{"formula": "InGaZnO₄", "sg": "P2/m", "case": "tin incorporated on the indium sublattice paired with aluminum incorporated on the zinc sublattice (Sn_In–Al_Zn), an ordered alloy", "xc": "HSE", "Eb (Al_Zn• + Sn_In• ⇌ (Al_Zn-Sn_In)••, energy released on pairing) [eV]": -0.32}
{"formula": "V₂RhC", "sg": "P6₃/mmc", "xc": "r²SCAN", "ΔEf [eV per atom]": -0.55}
{"formula": "NaErO₂", "sg": "C2/c", "case": "antisite erbium on the sodium sublattice (Er_Na), site 4e at 0 0.82 0.25, in the growth that favours it most", "xc": "r²SCAN with HSE06 band edges", "formation energy for EF in the middle of the band gap [eV]": -1.06}
{"formula": "RbCuPdF₅", "sg": "Imma", "case": "(110)-oriented surface, terminated by a half-occupied layer of RbF, with 2 F beneath", "xc": "r²SCAN", "averaged surface energy E_surf [J/m²]": 0.43, "mean direction-averaged surface stress (tensile positive) [N/m]": 0.0}
{"formula": "sapphire (Al₂O₃)", "case": "chlorine incorporated on the oxygen sublattice paired with carbon incorporated on the aluminum sublattice (Cl_O–C_Al)", "xc": "r²SCAN", "remark": "C_Al–Cl_O(-2) can rearrange into a lower defect; C_Al–Cl_O(-2) has rearranged away from the named sites; C_Al–Cl_O can rearrange into a lower defect", "transition level ε(0/−2) measured from the VBM [eV]": 4.55}
{"formula": "Cu₂InGaTe₂Se₂", "sg": "C2", "case": "silicon incorporated on the gallium sublattice (Si_Ga)", "xc": "r²SCAN+rVV10 with HSE06 band edges", "transition level ε(+1/0) measured from the VBM [eV]": 0.97, "transition level ε(+1/0) measured down from the CBM [eV]": 0.01}
{"formula": "Te₂O₃F₂", "sg": "P1̄", "case": "oxygen vacancy (V_O), site 2i at 0.39 0.15 0.07", "xc": "DD-RSH-CAM", "remark": "further charges may be stable", "transition level ε(+2/0) measured from the VBM [eV]": 3.02, "transition level ε(+2/0) measured down from the CBM [eV]": 2.82, "transition level ε(0/−2) measured from the VBM [eV]": 4.19, "transition level ε(0/−2) measured down from the CBM [eV]": 1.64}
{"formula": "UCu₄Al₈", "sg": "I4/mmm", "case": "neutral aluminum vacancy (V_Al), site 8j at 0.28 0.5 0, Al-rich", "xc": "r²SCAN", "E_form [eV]": 0.99}
{"formula": "LaRu₂P₂", "sg": "I4/mmm", "xc": "r²SCAN", "volume [Å³ per atom]": 17.8}
{"formula": "Zr₃Al₂O", "sg": "P4₁32", "case": "neutral oxygen vacancy (V_O), O-rich", "xc": "r²SCAN", "E_form [eV]": 6.34}
{"formula": "BaTe", "sg": "P6₃/mmc", "case": "samarium incorporated on the barium sublattice (Sm_Ba), in the growth that favours it most", "xc": "r²SCAN+rVV10 with HSE06 band edges", "remark": "further charges may be stable", "formation energy for EF in the middle of the band gap [eV]": 0.02}
{"formula": "Li2W2O7", "sg": "P-1", "case": "Cl on O's site, site 2i at 0.08 0.71 0.87", "xc": "r²SCAN with HSE06 band edges", "FWHM at room temperature of the luminescence from hole capture by a centre of charge 0 [eV]": 0.64}